First-principles data

Q: What does TM give for HfTi₃Ir₂Al₁₆ (I4mm) (remark: doubtful: it includes the strain energy of another functional's geometry)?
A: The energy of mixing from Hf2IrAl8 and Ti2IrAl8 in the P4/mmm structure is 2.024 meV/atom.